DFT results

aqueous oxidation of the Si-Si bond of SiH(NH2)2-SiH3 (a cluster model of silicon-rich nitride) by HO2⁻, 3 extra explicit H2O, [etchant] = 1 M, multistep oxidation pathway by PBE0-D3(BJ)/SMD//B3LYP-D4 (remark: this method missed its lab check; the change with temperature is unreliable; probably overstates the barrier, as another protonated group would leave first) => log₁₀(k_TST/s⁻¹) per bond (80 °C, [etchant] = 1 M) 6.8